Q: What does ωB97M-V//PBE0-D3(BJ) give for the gas-phase reaction Si(NMe2)3(O2CH) → SiH(NMe2)3 + CO2 (remark: not checked against measurements)?
A: The heat of reaction at 298 K (ΔH, negative if exothermic) is 96.2 kJ mol⁻¹, the reaction Gibbs free energy at 298 K and 1 bar is 53 kJ mol⁻¹, the reaction Gibbs free energy at 500 K and 1 bar is 23 kJ mol⁻¹ and the reaction Gibbs free energy at 700 K and 1 bar is -7 kJ mol⁻¹.

Q: What does r2SCAN+rVV10 give for Y,Gd-codoped polar orthorhombic (Pca2_1) HfO2 with Y on 6.25% and Gd on 6.25% of the cation sites and compensating vacancies on 3.12% of the O sites (stress-free, one quasi-random Hf28Y2Gd2O62 cell)?
A: The mean strain-clamped static permittivity, electronic plus ionic is 21.7, the ε11^S (static, a = long axis) is 19.1, the static dielectric constant along b at fixed strain is 22.0 and the static dielectric constant along the polar c axis at fixed strain is 23.9.